First-principles data

Q: What does HISS+SOC give for Sr2NiCuSb2 [P-6m2, #187] (+1.2% biaxial strain in the (0001) plane)?
A: The calculated VBM–CBM gap is 0.00 eV.

Q: What does RPA@r2SCAN give for LiTlS [P3m1]?
A: The formation energy per atom is -0.90 eV per atom.